DFT results

| formula | space group | case | theory | metastable transition level above valence band (-1/-2) [eV] | metastable transition level below conduction band (-1/-2) [eV] | metastable transition level above valence band (-2/-3) [eV] | metastable transition level below conduction band (-2/-3) [eV] |
|---|---|---|---|---|---|---|---|
| o-hafnium oxide | Pca2₁, #29 | pair made of Mg replacing Hf and Mg replacing Hf (MgHf–MgHf) | HSE06 | 1.17 | 4.92 | 2.21 | 3.87 |